DFT results

MgAs2O4 [P42/mbc]
functional: r2SCAN
static dielectric constant: 8

Li16Nb2ON8 [R-3]
functional: r2SCAN
static dielectric constant: 10

ludwigite-type Ni5SnO4(BO3)2 [Pnma]
functional: r²SCAN+U and HSE06
static dielectric constant: 8

K2CdP2O7 [C2/c]
functional: r2SCAN
static dielectric constant: 8

Be2SnGeP4 [I-4]
functional: r2SCAN
static dielectric constant: 11

Pd2GeO6 [C2/m]
functional: r²SCAN and r²SCAN+rVV10
static dielectric constant: 11

Sr3DyRhO6 [R-3c]
functional: r2SCAN
static dielectric constant: 13

vanadia [P21/c]
functional: r²SCAN and r²SCAN+rVV10
static dielectric constant: 9
lab value: V2O5 (Pmmn): static permittivity = 13.8

Ag2SbBS4 [Pmn21]
functional: r2SCAN
static dielectric constant: 24

lanthanum pyrosilicate [P1]
functional: r2SCAN
static dielectric constant: 13

palladium(IV) fluoride [Fdd2]
functional: r2SCAN
static dielectric constant: 5

Gd2GeO5 [P21/c]
functional: r²SCAN and HSE06
static dielectric constant: 14

Ba2ThS6 [P42/nmc]
functional: r²SCAN and r²SCAN+rVV10
static dielectric constant: 13

ZnCrTiS4 [Imma]
functional: r²SCAN+U and HSE06
static dielectric constant: 12

potassium hexafluoropalladate(IV) [P-3m1]
functional: r2SCAN
static dielectric constant: 6

double perovskite Sm2NiMnO6
functional: r²SCAN+U and HSE06
static dielectric constant: 17